DFT results

Q: What does PET-OMat-S+D3(BJ) (machine-learned potential) give for S2Te (No. 166) (+1.2% [11-20] uniaxial strain)?
A: The energy relative to the unstrained structure is 0.716 meV atom⁻¹ and the uniaxial normal stress (compression negative) is 0.785 GPa.

Task: estimate the rigid-ion Morse (force field) result for Zr3GeO8 (I-42m) (+2.25% shear strain between [001] and [110]).
Answer: energy relative to the unstrained structure -1.658 meV atom⁻¹ and σ_shear -1.489 GPa

Task: estimate the DFT-PBEsol result for Br4GeK2 (No. 12) (+1% biaxial strain parallel to (001)).
Answer: energy relative to the unstrained structure 0.547 meV atom⁻¹ and direction-averaged in-plane stress σ_ip (positive for tension) 0.276 GPa

Q: What does PET-MAD-S 1.6 (machine-learned potential) give for zircon-type HfO4Si (-3% [110] uniaxial strain, lateral dimensions fixed)?
A: The energy relative to the unstrained structure is 9.740 meV atom⁻¹ and the uniaxial normal stress (compression negative) is -9.879 GPa.

Task: estimate the PET-OMat-S (machine-learned potential) result for N4WZn3 (No. 121) (-3% biaxial strain parallel to (100)).
Answer: energy relative to the unstrained structure 13.24 meV atom⁻¹ and direction-averaged in-plane stress σ_ip (positive for tension) -5.679 GPa

Task: estimate the DFT-PBEsol result for FeGeRuTi (No. 216) (-1.5% [001] uniaxial strain).
Answer: energy relative to the unstrained structure 3.018 meV atom⁻¹ and uniaxial normal stress (compression negative) -5.072 GPa

Q: What does WC give for Ag2Cl6InNa (No. 146) ((0001) in-plane biaxial strain of -4.5%, no out-of-plane cell relaxation)?
A: The energy relative to the unstrained structure is 31.36 meV atom⁻¹ and the direction-averaged in-plane stress σ_ip (positive for tension) is -5.197 GPa.

Task: estimate the MACE-MPA-0+D3(BJ) (machine-learned potential) result for Ba3O7Sn2 (No. 65) (+2% biaxial strain parallel to (001)).
Answer: energy relative to the unstrained structure 5.897 meV atom⁻¹ and direction-averaged in-plane stress σ_ip (positive for tension) 2.704 GPa